Calculated properties

r2SCAN+rVV10 predicts that rhombohedral CuNi$_{2}$PdSc$_{4}$ (R-3m, #166) (-0.5% equibiaxial strain in (10-10)) has a density of states within about 0.2 eV of the Fermi energy of 0.609 states/eV per atom, an E(ε) − E(0) of 0.459 meV/atom and a direction-averaged in-plane stress σ$_{ip}$ (positive for tension) of -0.946 GPa. SCAN+rVV10 gives tetragonal MoPt$_{3}$ (I4/mmm, #139) a density of states within about 0.2 eV of the Fermi energy of 0.677 states/eV per atom and an avg. Fermi velocity v$_{F}$ of 4.836 10⁵ m/s. optPBE-vdW gives AlGeSb (P-3m1) a density of states within about 0.2 eV of the Fermi energy of 0.089 states/eV per atom. PBEsol gives rhombohedral AuLaPd$_{2}$ (R3m, #160) a density of states within about 0.2 eV of the Fermi energy of 0.514 states/eV per atom, an avg. Fermi velocity v$_{F}$ of 4.721 10⁵ m/s, a Hill-averaged shear modulus G$_{H}$ of 22.17 GPa, a VRH-averaged elastic modulus E of 61.69 GPa, a C11 of 166.1 GPa and a C12 of 88.48 GPa. PBEsol gives cubic HfNb$_{3}$P$_{4}$ (Pm-3m, #221) (remark: doubtful) a density of states within about 0.2 eV of the Fermi energy of 0.751 states/eV per atom. GFN1-xTB (tight binding) gives hexagonal NbS$_{2}$Se$_{2}$W (P-6m2, #187) a density of states within about 0.2 eV of the Fermi energy of 0.844 states/eV per atom. HSE06 predicts that orthorhombic HfN$_{4}$Ti$_{2}$V (Pmmm, #47) has a density of states within about 0.2 eV of the Fermi energy of 0.373 states/eV per atom. HSE06 predicts that WPt (Pmma) (on the lattice of TaPt) has a density of states within about 0.2 eV of the Fermi energy of 0.463 states/eV per atom and an avg. Fermi velocity v$_{F}$ of 5.163 10⁵ m/s.